Co₄BaN₂ (Cmmm, orthorhombic) / r²SCAN (remark: the magnetic order is undecided) / net magnetization: 0.00 μB per atom
BiAuSc2O6 (Ibca) / r²SCAN+rVV10 / net magnetization: 0.00 μB per atom
ScIn3S6 (C2/c) / r²SCAN+rVV10 / net magnetization: 0.00 μB per atom
HgGa2S2 (Pnnm) / r²SCAN+rVV10 / net magnetization: 0.00 μB per atom
Fe₂Zn₃GeS₈ (P4̄2₁c, tetragonal) / r²SCAN / net magnetization: 0.00 μB per atom
YCoIn2 (C2/m) / r²SCAN (remark: the magnetic order is undecided) / net magnetization: 0.43 μB per atom
Ag4TeO5 (I-4m2) / r²SCAN / net magnetization: 0.00 μB per atom
Zn₂FeEr (P3̄m1, trigonal) / r²SCAN (remark: 4f moments left out; the magnetic order is undecided) / net magnetization: 0.65 μB per atom
FePdAs3Se (P21) / PBEsol / net magnetization: 0.00 μB per atom
AcInTe2 (I41/amd) / rev-vdW-DF2 / net magnetization: 0.00 μB per atom
ReTaB₄ (P6̄m2, hexagonal) / r²SCAN / net magnetization: 0.00 μB per atom
Bi₃Sn₂Ag (Imm2, orthorhombic) / r²SCAN+rVV10 / net magnetization: 0.00 μB per atom
ordered Hg₀.₅Cd₀.₅O (C2/m, monoclinic) / r²SCAN+rVV10 / net magnetization: 0.00 μB per atom
Ta₂Ti₃N₄ (C2, monoclinic) / r²SCAN / net magnetization: 0.00 μB per atom
InY₂Li₃F₁₂ (C2/c, monoclinic) / r²SCAN / net magnetization: 0.00 μB per atom
ZnCdNi (Imma, orthorhombic) / r²SCAN+rVV10 / net magnetization: 0.00 μB per atom
Ti₄PtN₃ (P6̄m2, hexagonal) / r²SCAN / net magnetization: 0.00 μB per atom
BeO₆ (I4̄2d, tetragonal) / r²SCAN / net magnetization: 0.00 μB per atom
Cr₃FeN₈ (P6̄m2, hexagonal) / r²SCAN (remark: the magnetic order is undecided) / net magnetization: 0.00 μB per atom
Sr2RhSe3F (Pnma) / r²SCAN / net magnetization: 0.00 μB per atom
GaMn₄CuSe₈ (F4̄3m, cubic) / r²SCAN / net magnetization: 1.14 μB per atom
SnC (P21/m) / r²SCAN+rVV10 / net magnetization: 0.00 μB per atom
Zr₄N₅ (C2/m, monoclinic) / r²SCAN / net magnetization: 0.00 μB per atom
PtNiS₂ (P2/m, monoclinic) / r²SCAN+rVV10 / net magnetization: 0.00 μB per atom
In2V2Te5 (Cmcm) / r²SCAN+rVV10 / net magnetization: 0.00 μB per atom
Ir₂SnO₇ (Immm, orthorhombic) / r²SCAN+rVV10 (remark: the magnetic order is undecided) / net magnetization: 0.20 μB per atom
Zr3N (Cmmm) / r²SCAN / net magnetization: 0.00 μB per atom
PdMnF₄ (R3̄, rhombohedral) / r²SCAN+U / net magnetization: 0.00 μB per atom
Ga₅Fe₃O₁₂ (P6̄m2, hexagonal) / r²SCAN / net magnetization: 0.00 μB per atom
ZnY₂SrO₅ (P2₁/m, monoclinic) / r²SCAN+rVV10 / net magnetization: 0.00 μB per atom
Mn₈Ca₅Sr₃O₂₄ (Pmc2₁, orthorhombic) / r²SCAN+U / net magnetization: 0.00 μB per atom
GaRhMn (P3m1, trigonal) / r²SCAN / net magnetization: 1.36 μB per atom